DFT results

DFT-r2SCAN run on K₂Tl₃NpO₆ in C2/m, no. 12 finished: nearest-neighbour bond length d(Np–O) = 1.96 angstrom, nearest-neighbour bond length d(Tl–O) = 2.51 angstrom, nearest-neighbour bond length d(K–O) = 2.67 angstrom
DFT-r2SCAN run on RbCuScS₃ in Cmcm, no. 63 finished: nearest-neighbour bond length d(Cu–S) = 2.26 angstrom, nearest-neighbour bond length d(Sc–S) = 2.59 angstrom, nearest-neighbour bond length d(Rb–S) = 3.38 angstrom